Formula & Space group & Case & Functional & Remark & Result \\
\hline
Zr2PtNiGe4 & Pm & neutral Pt vacancy, 32-atom cell, from the pure elements & DFT (LDA) & doubtful: it includes the strain energy of another functional's geometry & formation energy 1.8 eV \\
Na2TiF6 (sodium titanium fluoride) & P-31m, #162 & neutral Li_i, 27-atom host supercell & DFT-r2SCAN & - & largest shift of a host atom 0.433 Å \\
Sr5Cu2O8 (strontium copper oxide) & I4/mmm, #139 & neutral Cu_i, 45-atom host supercell & PBEsol+SOC & doubtful & net spin moment of the cell 0.207 μB; largest spin moment on one atom 0.062 μB; largest orbital moment on one atom, in size 0.015 μB \\
Zr-Sc-Co-Bi compound Zr2Sc4CoBi2 & Amm2, #38 & - & r2SCAN+rVV10 & - & density of states within about 0.4 eV of the Fermi level 0.885 states/eV per atom \\
CdHg2Zn2Te5 (cadmium mercury zinc telluride) & C2, #5 & (100) surface plane, slab thickness = 20.0 Å & vdW-DF3-opt2 & - & ionization energy 5.5 eV \\
Ti-Ta-W-Mo compound Ti2TaW2Mo4 & C2/m, #12 & (100) surface plane, slab thickness = 12.7 Å & r2SCAN+SOC & - & density of states within about 0.2 eV of the Fermi level 0.849 states/eV per atom \\
Hf4ZrC2N3 & C2/m, #12 & (100) surface plane, slab thickness = 9.3 Å & r2SCAN+rVV10+SOC & - & density of states within about 0.2 eV of the Fermi level 0.315 states/eV per atom \\
TiNiC (titanium nickel carbide) & P-62m, #189 & neutral V_C (next to 3 Ni and 6 Ti), 27-atom host supercell & DFT-PBEsol & - & density of states within about 0.4 eV of the Fermi level 0.598 states/eV per atom \\
Sc7AlN8 (scandium aluminum nitride) & P2/m, #10 & As_N (site 3 of 4), 1 in every 16 substituted & DD-r2SCANH & - & calculated widest gap near the Fermi level 0.647 eV; calculated gap between filled and empty levels 0.647 eV \\
ZrMoSi (zirconium molybdenum silicide) & Pnma, #62 & (010) surface plane, slab thickness = 7.0 Å & DFT-HSE06 & - & calculated band gap 0.0 eV \\
Sb4STe5 & Cm, #8 & freestanding sheet, 1-layer & HSE06+D3 & doubtful & electron affinity 4.1 eV \\
C15 TaV2 & Fd-3m, #227 & Mg_Ta, 1 in every 8 substituted & DFT-PBEsol & - & substitution energy 2.1 eV \\
Hf-Zr-Ti-Al compound HfZr3Ti4Al6 & Imm2, #44 & - & MACE-MPA-0 (machine-learned potential) & - & volume 18 Å³ per atom \\
ScCo3B2 & P6/mmm & Mg substituting for Sc, 1 in 6 & DFT-PBEsol & - & density of states within about 0.4 eV of the Fermi level 0.621 states/eV per atom \\
LaIr2GaGe & P4/nmm & (100) surface, 6.3 Å film & DFT-HSE06 & doubtful: it includes the strain energy of another functional's geometry & surface energy 1.5 J/m² \\
Hf3PtS8 (hafnium platinum sulfide) & P2/m, #10 & freestanding sheet, 2-layer slab & HSE12 & - & ionization energy 7.0 eV \\